When hexagonal Sn2GeSi (P-6m2) is calculated with DFT (PBEsol), the density of states within about 0.2 eV of the Fermi energy is 0.034 states/eV per atom, the isotropic shear modulus μ (Hill approximation) is 34.34 GPa, the VRH Young's modulus is 85.78 GPa, the elastic modulus C11 is 107.2 GPa, the elastic modulus C12 is 36.63 GPa and the elastic modulus C13 is 25.52 GPa.

When orthorhombic NiB2 (Pmmn) is calculated with HSE06 hybrid DFT, the density of states within about 0.2 eV of the Fermi energy is 0.210 states/eV per atom.